First-principles data

* Ca₂AlCl₇ (C2, #5): DD-r2SCANH DD-r2SCANH minimum direct gap minus fundamental gap 0.16 eV
* CsCl-type KF: DD-r2SCANH DD-r2SCANH minimum direct gap minus fundamental gap 0.02 eV
* Pb₂LuSbO₆ (Fm3̄m, #225): DD-r2SCANH with spin-orbit coupling DD-r2SCANH minimum direct gap minus fundamental gap 0.00 eV
* SrPa₂O₆ (P3̄m1, #164): DD-r2SCANH with spin-orbit coupling DD-r2SCANH minimum direct gap minus fundamental gap 0.05 eV
* SrCaBr₄ (P2/c, #13): DD-r2SCANH with spin-orbit coupling DD-r2SCANH minimum direct gap minus fundamental gap 0.00 eV
* Hf7Ge3O20 (C2): DD-r2SCANH with spin-orbit coupling DD-r2SCANH minimum direct gap minus fundamental gap 0.15 eV
* BaLuCuSe₃ (Cmcm, #63): DD-r2SCANH with spin-orbit coupling DD-r2SCANH minimum direct gap minus fundamental gap 0.29 eV
* SrNb₂O₆ (P6₃/mcm, #193): DD-r2SCANH with spin-orbit coupling DD-r2SCANH minimum direct gap minus fundamental gap 0.04 eV
* Rb₂KAlF₆ (Fm3̄m, #225): DD-r2SCANH with spin-orbit coupling DD-r2SCANH minimum direct gap minus fundamental gap 0.00 eV
* BeB₂C₂ (Cc, #9): DD-r2SCANH DD-r2SCANH minimum direct gap minus fundamental gap 0.02 eV
* Na₆OTe₂ (P3̄m1, #164): DD-r2SCANH with spin-orbit coupling DD-r2SCANH minimum direct gap minus fundamental gap 0.04 eV
* NaAcO₂ (R3̄m, #166): DD-r2SCANH with spin-orbit coupling DD-r2SCANH minimum direct gap minus fundamental gap 0.44 eV